Simulation summary

NiTi7Si8 [Pm], under biaxial strain of +2.4% in the (001) plane, other dimensions fixed by GGA-PBEsol → density of states within about 0.4 eV of the Fermi level 0.628 states/eV per atom, energy relative to the unstrained cell 16.53 meV/atom, mean in-plane stress, positive in tension 7.481 GPa
Al2GaYN4 [P-42m] by LDA → mean electron mass 0.24 electron masses
vacancy-ordered double perovskite rubidium hexachlorotitanate [Fm-3m] by SevenNet-0 (machine-learned potential) → bulk modulus 10 GPa
NiPtFe [P3m1], (0001) in-plane biaxial strain of +1% by GGA-PBEsol → lattice constant a 2.667 Å, lattice constant c 6.205 Å, density 13.45 g/cm³, mean distance to the nearest neighbour 2.507 Å, shortest distance from Pt to its first shell of neighbours 2.637 Å, longest distance from Pt to its first shell of neighbours 2.667 Å